1. α-cristobalite SiO2(101) surface with a single-silanol density of 4.9 nm⁻², reaction O-GeMe3* + O3 → O-GeMe2(OOOMe)* (oxidant's insertion; following O-H* + GeMe4 → O-GeMe3* + CH4; the grafted Ge is bonded to one O of the surface), A = 1.63 nm² per surface cell: transition-state theory on HSE06-D3(BJ)//r2SCAN+rVV10 (remark: not checked against measurements; one determinant describes ozone poorly) log10 of the rate constant in s⁻¹ from the adsorbed state at 300 °C 1.2
2. stepped Si(001)-(2×1) with rebonded SB steps, H-terminated except at the reaction site, reaction Ge2H6(g) → Ge2H5* + H* (dissociative adsorption) at the two atoms of the upper terrace's last dimer (bare Si and bare Si), A = 4.73 nm² per surface cell: transition-state theory on HSE06-D3(BJ)//r2SCAN+rVV10 (remark: r2SCAN+rVV10 missed its lab check on barriers) log10 of the rate constant in s⁻¹ from the adsorbed state at 800 °C 11.5, log10 of the rate constant in s⁻¹ from the adsorbed state at 1000 °C 11.6
3. otherwise adsorbate-free GaN(10-10) slab with an applied in-plane strain of +1.5%, reaction H* + H* → H2(g) (recombinative desorption) at two bonded surface atoms (Ga-H and N-H), A = 1.35 nm² per surface cell: transition-state theory on RPBE//r2SCAN+rVV10 (remark: r2SCAN+rVV10 missed its lab check on barriers) log10(k/s⁻¹) at 700 °C 1.8, log10(k/s⁻¹) at 900 °C 3.8, log10(k/s⁻¹) at 1100 °C 5.2
4. β-Si3N4(0001) with 6.0 NH2 and 6.0 NH per nm², reaction N-H* + ZnMe2 → N-ZnMe* + CH4 (first ligand exchange), 1.50 nm² cell: transition-state theory on HSE06-D3(BJ)//r2SCAN+rVV10 with a CCSD(T) cluster correction (remark: r2SCAN+rVV10 missed its lab check on barriers) log10 of the rate constant (s⁻¹) for reaction from the adsorbed state at 300 °C 0.9, log10 of the rate constant (s⁻¹) for reaction from the adsorbed state at 400 °C 2.6
5. GaAs(100)-(2×2), ending in As dimers with one H each, etch step *Ga + *AsH + HCl(g) + H2O(g) → *Ga-Cl + *AsH-H + H2O(g) (HCl splitting its H-Cl bond over Ga and AsH, with H2O as the proton's relay), 1.28 nm² cell: transition-state theory on ωB97M-V//r2SCAN+rVV10 (remark: not checked against measurements) log10 of the rate constant (s⁻¹) from the adsorbed state at 25 °C -5.7, log10 of the rate constant (s⁻¹) from the adsorbed state at 250 °C 1.4, log10 of the rate constant (s⁻¹) from the adsorbed state at 600 °C 5.2
6. OH-terminated α-Al2O3(0001) with a bridging-OH coverage of 15.3 per nm², reaction O-H* + Ni(iPr-amd)2 → O-Ni(iPr-amd)* + HiPr-amd (first ligand exchange; iPr-amd = N,N'-diisopropylacetamidinato), A = 1.37 nm² per surface cell: transition-state theory on r2SCAN+rVV10 (remark: this method missed its lab check on barriers; a higher saddle may lie on the way; a spin crossing wasn't calculated; crowded by its periodic images; the products lie above the transition state) log10 of the rate constant in s⁻¹ from the adsorbed state at 100 °C 6.7, log10 of the rate constant in s⁻¹ from the adsorbed state at 200 °C 8.1, log10 of the rate constant in s⁻¹ from the adsorbed state at 300 °C 9.0, log10 of the rate constant in s⁻¹ from the adsorbed state at 400 °C 9.6
7. unpassivated, adsorbate-free Ge(001) surface, 2×1, reaction AlCl3(g) → AlCl2* + Cl* (dissociative adsorption; the two halves go to the two atoms of one dimer) at whichever two nearby dimer atoms give the lowest path (bare Ge and bare Ge), A = 2.56 nm² per surface cell: transition-state theory on HSE06-D3(BJ)//r2SCAN+rVV10 (remark: r2SCAN+rVV10 missed its lab check on barriers; the saddle may be that of another motion) log10 of the rate constant in s⁻¹ from the adsorbed state at 300 °C 8.3, log10 of the rate constant in s⁻¹ from the adsorbed state at 400 °C 9.0, log10 of the rate constant in s⁻¹ from the adsorbed state at 500 °C 9.5
8. Si0.5Ge0.5(100)-(2×1), with one Cl on each dimer atom, etch step (*Si)GeCl3 → *SiCl + GeCl2(g) (GeCl2 leaving; once the site has reacted with 2 Cl2), at the Ge that starts bonded to Cl at 2.18, Cl at 2.18, Cl at 2.20, Cl at 2.77 and Si at 2.53 Å, whose 2.18 Å bond breaks, whose 2.53 Å bond breaks, 1.22 nm² cell: transition-state theory on r2SCAN+rVV10 (remark: this method missed its lab check on barriers; a lower path may exist; includes the strain of a crowded layer; one random arrangement of the alloy) log10 of the barrier-crossing rate constant in s⁻¹ at 25 °C 6.1, log10 of the barrier-crossing rate constant in s⁻¹ at 250 °C 9.0, log10 of the barrier-crossing rate constant in s⁻¹ at 600 °C 10.6
9. m-HfO2(-111) (clean), reaction TiCl3* → TiCl2* + Cl* (further dissociation; following TiCl4 → TiCl3* + Cl*; the grafted Ti is bonded to two O of the surface), A = 1.31 nm² per surface cell: transition-state theory on HSE06-D3(BJ)//r2SCAN+rVV10 (remark: not checked against measurements) log10(k/s⁻¹) at 100 °C 11.5, log10(k/s⁻¹) at 200 °C 11.7, log10(k/s⁻¹) at 300 °C 11.8, log10(k/s⁻¹) at 400 °C 11.9
10. bare wurtzite ZnO(10-10), reaction N2H4 → NHNH2* + H* (dissociative adsorption), 1.34 nm² cell: transition-state theory on HSE06-D3(BJ)//r2SCAN+rVV10 (remark: r2SCAN+rVV10 missed its lab check on barriers; a lower path may exist) log10 of the rate constant in s⁻¹ from the adsorbed state at 100 °C 5.4, log10 of the rate constant in s⁻¹ from the adsorbed state at 200 °C 7.0, log10 of the rate constant in s⁻¹ from the adsorbed state at 300 °C 8.1, log10 of the rate constant in s⁻¹ from the adsorbed state at 400 °C 8.9
11. N-adatom 2×2 surface of InN(0001), covered with H, reaction NH2(g) + H* → NH3(g) (abstraction by a radical) at a surface N adatom, A = 1.30 nm² per surface cell: transition-state theory on HSE06-D3(BJ)//r2SCAN+rVV10 (remark: r2SCAN+rVV10 missed its lab check on barriers; the products lie above the transition state; the surface has already gained unpaired spins) log10 of the rate constant in s⁻¹ from the adsorbed state at 400 °C 10.9, log10 of the rate constant in s⁻¹ from the adsorbed state at 550 °C 11.4, log10 of the rate constant in s⁻¹ from the adsorbed state at 700 °C 11.7